Computed values

Substitutional Ge on the As site in Al3P2As in P3m1, #156 (substituted fraction x = 1/4) was studied in DFT-PBEsol (remark: doubtful: the moment doesn't fit the electron count, so bands are partly filled on this k-mesh), where its net magnetic moment of the simulation cell (spin only) equals 0.555 μB and its highest spin magnetic moment among all atomic sites equals 0.125 μB.
Within DFT-r2SCAN, a neutral Lu vacancy in Lu2GeSiO7 in Cm, #8 (33 atoms per supercell) (remark: doubtful) is found to have a net magnetic moment of the simulation cell (spin only) of 1 μB and a highest spin magnetic moment among all atomic sites of 0.597 μB.
Within DFT-PBEsol, a neutral Sr vacancy (site 1 of 2) in Sr8AuAs5 in I-4, #82 (28 atoms per supercell) (remark: doubtful: the moment doesn't fit the electron count, so bands are partly filled on this k-mesh) is found to have a net magnetic moment of the simulation cell (spin only) of 0.772 μB and a highest spin magnetic moment among all atomic sites of 0.104 μB.
A neutral Na vacancy (site 2 of 2) in Na2LaYSe4 in P2/m, #10 (32 atoms per supercell) was studied in DFT-HSE06 (remark: doubtful), where its net magnetic moment of the simulation cell (spin only) equals 0.000 μB and its highest spin magnetic moment among all atomic sites equals 0.000 μB.
Within DFT-r2SCAN, substitutional Nb on the Si site in thortveitite (scandium disilicate) (substituted fraction x = 1/8) is found to have a net magnetic moment of the simulation cell (spin only) of 1 μB and a highest spin magnetic moment among all atomic sites of 0.415 μB.
Within DFT-r2SCAN, substitutional Nb on the Si site in beta-yttrium pyrosilicate in C2/m, #12 (substituted fraction x = 1/6) is found to have a net magnetic moment of the simulation cell (spin only) of 1 μB.
Within LDA (VWN), substitutional As on the Te site in Ag2TeI4 in I4/m, #87 (substituted fraction x = 1/4) is found to have a net magnetic moment of the simulation cell (spin only) of 1 μB and a highest spin magnetic moment among all atomic sites of 0.501 μB.
Within r2SCAN+rVV10, substitutional Ni on the Cu site (site 2 of 2) in KCu2NbSe4 in Pm, #6 (substituted fraction x = 1/8) is found to have a net magnetic moment of the simulation cell (spin only) of 1 μB and a highest spin magnetic moment among all atomic sites of 0.803 μB.
Within DFT-r2SCAN, substitutional Ag on the Ca site in Sr3CaF8 in I4/mmm, #139 (substituted fraction x = 1/4) is found to have a net magnetic moment of the simulation cell (spin only) of 1 μB and a highest spin magnetic moment among all atomic sites of 0.582 μB.
Substitutional Te on the I site (site 1 of 4) in TlAlI4 in P21/c, #14 (substituted fraction x = 1/16) was studied in DFT-PBEsol, where its net magnetic moment of the simulation cell (spin only) equals 1 μB and its highest spin magnetic moment among all atomic sites equals 0.366 μB.
Within r2SCAN+D3(BJ), a neutral Br vacancy in tetragonal bismuth oxide bromide (24 atoms per supercell) (remark: doubtful: the moment doesn't fit the electron count, so bands are partly filled on this k-mesh) is found to have a net magnetic moment of the simulation cell (spin only) of 0.777 μB and a highest spin magnetic moment among all atomic sites of 0.052 μB.
Substitutional Ti on the Ca site in brownmillerite-type dicalcium aluminate (substituted fraction x = 1/8) was studied in BEEF-vdW, where its net magnetic moment of the simulation cell (spin only) equals 2.001 μB and its highest spin magnetic moment among all atomic sites equals 1.598 μB.